Simulation summary

At the HSE level, a pair made of Sn replacing Ga and a F interstitial in hexagonal GaN (charge +1, spin 1/2, about C1 symmetry, nucleus: Ga with 4 N at 1.89 to 1.95 Å, 1.89 Å from the atom with the most spin) (remark: the isotropic part lacks core polarization) shows a principal ⁶⁹Ga hyperfine value (smallest in size) of -102 MHz, a principal ⁶⁹Ga hyperfine value (middle in size) of -108 MHz and a principal ⁶⁹Ga hyperfine value (largest in size) of -110 MHz. At the RPBE//r²SCAN+rVV10 level, the reaction O-H* + SiH2Cl2 → O-SiH2Cl* + HCl (first ligand exchange) on β-Ga₂O₃(010) terminated by 5.8 singly coordinated and 5.8 bridging OH per nm² (periodic cell with a 1.37 nm² cross section) (remark: r2SCAN+rVV10 missed its lab check on barriers; a higher saddle may lie on the way; a lower path may exist; other bonds change too) shows an activation barrier (from an intermediate) of 0.88 eV, a transition-state energy (relative to the separated reactants) of 0.71 eV, a reverse barrier (from an intermediate) of 0.96 eV and an overall barrier (largest rise from any state to a later one, desorption included) of 0.88 eV. According to DFT-LDA, perovskite-phase BaZrO₃ with 1 tungsten substituted for zirconium and 1 barium vacancy for every 8 formula units (most stable configuration found, fully relaxed, R3m symmetry, pseudocubic a ≤ b ≤ c) (remark: not checked against measurements) has a lattice constant a of 4.118 Å, a lattice constant b of 4.118 Å, a lattice constant c of 4.118 Å, a volume per formula unit of 69.81 Å³, a mean bond angle at the anions that join octahedra of 173.3 degrees and a largest deviation of a cell angle from 90° of 0.1 degrees. At the GGA-PBEsol level, Co migration by the interstitial mechanism in zinc-blende GaP in F-43m (path: the lowest for long-range travel, charge +1) (remark: a rival form or path lies close; not checked against measurements) shows a migration volume (positive if pressure raises the barrier) of 4.7 Å³, a slope of the migration barrier with tensile biaxial strain in the (001) plane (minimum over orientations) of -33 meV/%, a slope of the migration barrier with tensile biaxial strain in the (001) plane (maximum over orientations) of -24 meV/%, a slope of the migration barrier with tensile strain under uniaxial stress along [110] (minimum over orientations) of -19 meV/% and a slope of the migration barrier with tensile strain under uniaxial stress along [110] (maximum over orientations) of -9 meV/%.